Calculated properties

r2SCAN+rVV10 with HSE06 band edges run on hexagonal C(0001) on top of P(010) (remark: this method failed a lab check: a barrier's change between two metals on one substrate) finished: E_c − E_F at the interface = 0.300 eV, E_F − E_v at the interface = 0.0929 eV